Calculated properties

compound; space group; method; remark; total-energy difference E − E_Fm-3m [meV/atom]
Rb2O; R-3m; DFT-r2SCAN; doubtful: it includes the strain energy of another functional's geometry; 40.65
AuBa2As; R3m; DFT-HSE06; doubtful: it includes the strain energy of another functional's geometry; 44.17